Simulation summary

A C atom (in a molecule with no bond to the surface; bonded to 3 H and C; one of 3 alike) of intact adsorbed GaEt3 on SiO2 (amorphous, Si-CH3 coverage 4.1 nm⁻²) (at a coverage of 0.69/nm²) was studied in r2SCAN ΔSCF on r2SCAN+rVV10 geometries (remark: not checked against measurements; one small patch, and a learned potential made the glass), where its C 1s CLS (zero at C attached to 3 H and C in gas-phase Et3Ga) equals -1.18 eV, its initial-state part of the C 1s shift (relative to C bonded to 3 H and C in gaseous GaEt3) equals -0.49 eV and its final-state (screening) part of the C 1s shift (relative to C bonded to 3 H and C in gaseous GaEt3) equals -0.69 eV.